First-principles data

Within r²SCAN with hybrid band edges, 4H-SiC covered by a-Zr0.7P0.3O1.84N0.2 (remark: a learned potential made the glass) is found to have a valence-edge offset (barrier for holes from 4H-SiC into Zr0.7P0.3O1.84N0.2) of 1.692 eV.

P42/n Zr3Si(100) on P63mc MoN(10-10) was studied in r²SCAN+rVV10, where its work of separation per unit area equals 3.96 J/m2, its shortest interatomic distance across the interface equals 2.12 Å and its ΔΦ (Zr3Si relative to MoN) equals -0.91 eV.

Within r²SCAN+rVV10, brookite-structured TiO2(110) with a Ni(001) overlayer (remark: this method failed a lab check: a work of adhesion's change between two substrates) is found to have an interface separation energy of 1.56 J/m2, a metal–substrate work of adhesion W_a (not exceeding 2σ_metal) of 1.56 J/m2 and an equilibrium contact angle of 118 degrees. When Ni on TiO2 is measured, the work of adhesion is 1.76 J/m² (liquid metal, sessile drop).

the Rh2Si/Si(001) interface, with Ca segregated at the interface was studied in r²SCAN with HSE06 band edges (remark: this method failed its lab check), where its electron barrier height equals 0.58 eV and its hole barrier height equals 0.54 eV.

Pt2Si on Si(111), with segregated Er was studied in DFT-r2SCAN, where its interfacial energy per unit area (γ_int) equals -0.31 J/m2.

Within DFT-r2SCAN, Ni3Al on an a-Al2O3 substrate (remark: a learned potential made the glass; this method failed a lab check: effective work function on HfO₂) is found to have an effective gate work function φ_m,eff of 4.248 eV.

Within r²SCAN+rVV10, the TiSi2(010) [Cmcm]/Sb2Te3(0001) interface is found to have a shortest interatomic distance across the interface of 2.70 Å and an interface dipole barrier of -0.64 eV.

the Hf5Si3(10-10)/SnTe(110) interface was studied in r²SCAN+rVV10 (remark: this method failed a lab check: work of separation), where its work of separation per unit area equals 2.38 J/m2.

Te_Si at the PtSi(110)/Si(111) interface (1.3×10¹⁴ per cm²) was studied in DFT-HSE06 (remark: an idealized interface; the same calculation in r2SCAN failed its lab check), where its n-type Schottky barrier Φ_Bn equals 0.50 eV and its p-type SBH equals 0.65 eV.

the ZnSnP2(110)/AlGaAs2(100) [zincblende (110)] heterojunction was studied in r²SCAN+rVV10 with HSE06 band edges (remark: not checked against measurements), where its band offset VBM(ZnSnP2) − VBM(AlGaAs2) equals -0.10 eV and its band offset CBM(ZnSnP2) − CBM(AlGaAs2) equals -0.13 eV.

Within r²SCAN+rVV10 with HSE06 band edges, Cu2ZnSnSe4(100) contacted by ScPd3(100) (remark: this method failed a lab check: a barrier's change between two metals on one substrate) is found to have an electron barrier height of 0.31 eV and a hole barrier height of 0.45 eV.

ZrGeO4(001) contacted by MoSi2(001) was studied in r²SCAN+rVV10 with HSE06 band edges (remark: this method failed a lab check: a barrier's change between two metals on one substrate), where its electron barrier height equals 1.67 eV and its hole barrier height equals 4.16 eV.

Within r²SCAN+rVV10, ZrSiO4(100) with a Na(110) overlayer is found to have an interface distance d_int of 1.61 Å.

Within DFT-r2SCAN, crystalline Mo3Al on an a-Al2O3 substrate, with 2 O/nm² at the interface (remark: a learned potential made the glass; this method failed its lab check) is found to have an effective gate work function φ_m,eff of 4.343 eV.

the interface of MgSSe (Se content 50%) with MgSe, strained to InP (001) was studied in HSE06 + SOC, where its band offset CBM(MgSe) − CBM(MgS0.5Se0.5) equals -0.065 eV, its band offset VBM(MgS0.5Se0.5) − VBM(MgSe) equals -0.200 eV, its calculated E_g(MgS0.5Se0.5) equals 3.788 eV and its calculated E_g(MgSe) equals 3.524 eV.

Within a dielectric-dependent hybrid + SOC, K0.5Ag0.5NbO3/BiSc0.75Lu0.25O3 on KNbO3(001) is found to have a band offset VBM(K0.5Ag0.5NbO3) − VBM(BiSc0.75Lu0.25O3) of -0.287 eV, a calculated E_g(K0.5Ag0.5NbO3) of 2.712 eV and a calculated E_g(BiSc0.75Lu0.25O3) of 3.555 eV.